DFT (r2SCAN) gives Sc6Zn2Ga (Immm) an electrons per atom (filled shells, Sc 3d) of 1.9, a band centre from the Fermi level (filled shells, Sc 3d) of -1.14 eV, an electrons per atom (filled shells, Zn 3d) of 9.9, a band centre from the Fermi level (filled shells, Zn 3d) of -7.33 eV, an electrons per atom (filled shells, Ga 4s) of 1.3 and a band centre from the Fermi level (filled shells, Ga 4s) of -6.41 eV.
r2SCAN+rVV10 gives ScUBr6 (C2/m) a formation energy of -1.78 eV/atom.
hybrid DFT (HSE06) gives ordered PtSe0.5S1.5 (C2/m) a theoretical least direct gap of 1.84 eV, a theoretical band gap with spin-orbit coupling of 1.47 eV and a theoretical least direct gap with spin-orbit coupling of 1.85 eV.
hybrid DFT (HSE06) predicts that HoMnCu4P3 (Pnma) (remark: 4f levels left out) has a theoretical band gap of 0.00 eV.
r2SCAN+rVV10 predicts that CsCe2CuTeSe3 (Cmcm) has a nearest neighbours (Cu–Se) of 2.47 Å, a nearest neighbours (Ce–Se) of 2.89 Å, a nearest neighbours (Ce–Te) of 3.23 Å and a nearest neighbours (Cs–Se) of 3.58 Å.
DFT (r2SCAN) predicts that Ag6Zn3In (P21/m) has a plasma frequency of 7.51 eV, a rms Fermi velocity of 12.2 ×10⁵ m/s, a resistivity times mean free path of 11.1 ×10⁻¹⁶ Ω m², a lowest plasma frequency of 6.85 eV, a highest plasma frequency of 7.86 eV and a resistivity times mean free path along best axis of 10.1 ×10⁻¹⁶ Ω m².
DFT (r2SCAN) gives CeMgPdGe2 (I-4m2) a magnetic moment of 0.00 μB/atom.
DFT (r2SCAN) predicts that Y2ZrIn (P4/mmm) has a plasma frequency of 2.25 eV, a rms Fermi velocity of 2.89 ×10⁵ m/s, a resistivity times mean free path of 31.3 ×10⁻¹⁶ Ω m², a lowest plasma frequency of 1.97 eV, a highest plasma frequency of 2.72 eV and a resistivity times mean free path along best axis of 22.8 ×10⁻¹⁶ Ω m².
DFT (r2SCAN) predicts that Ni2TaAl (Fm-3m) (remark: metallic, and in good metals electrons carry most of the heat) has an electronic thermal conductivity by Wiedemann Franz at 300 K of 12 W/(m K), a bulk over shear modulus of 3.16, a longitudinal sound speed of 5.39 km/s, a transverse sound speed of 2.54 km/s, a mean sound speed of 2.86 km/s, a Debye temperature of 361 K and a minimum lattice thermal conductivity of 1.0 W/(m K). Experiment gives Ni2TaAl (Fm-3m) a Debye temperature of 299 K (Heusler).
DFT (r2SCAN) predicts that Ca2AgAu3Zn4 (P-4m2) has an interband ε2 (3 eV) of 3.9 and an interband ε2 (5 eV) of 5.5.
DFT (r2SCAN) predicts that Cs2In3 (I4/mmm) has a colour CIELAB (L*) of 79, a colour CIELAB (a*) of -2, a colour CIELAB (b*) of 2 and a colour CIELAB (C*) of 3.
DFT (r2SCAN) gives Y3PtIn5 (P-62m) a colour CIELAB (L*) of 77, a colour CIELAB (a*) of 6, a colour CIELAB (b*) of -1 and a colour CIELAB (C*) of 6.
DFT (r2SCAN) gives La4N3S (R-3m) a shear modulus of 58.4 GPa, a Young's modulus of 149 GPa, a Poisson ratio of 0.28, a density of 6.46 g/cm³, a hydrostatic bulk modulus of 113 GPa and a universal anisotropy index of 0.05.
DFT (r2SCAN) gives CoPd3In2Se6 (P-3m1) a plasma frequency of 2.77 eV, a rms Fermi velocity of 5.51 ×10⁵ m/s, a resistivity times mean free path of 36.1 ×10⁻¹⁶ Ω m², a lowest plasma frequency of 2.63 eV, a highest plasma frequency of 2.85 eV and a resistivity times mean free path along best axis of 34.7 ×10⁻¹⁶ Ω m².
r2SCAN+U predicts that GdTi2O5 (Pbam) has an electron mass (along b) of 1.9 m_e, an electron mass (along c) of 3.4 m_e and an electron mass (along a) of 5.2 m_e.
r2SCAN+rVV10 predicts that Y2Br2Cl (C2/m) has an electron density of states mass of 3.4 m_e, an effective density of conduction states at 300 K of 1.5e+20 per cm³, a distance to the next conduction band of 0.04 eV, a hole mass of 6.2 m_e, a hole density of states mass of 9.4 m_e and an effective density of valence states at 300 K of 7.2e+20 per cm³.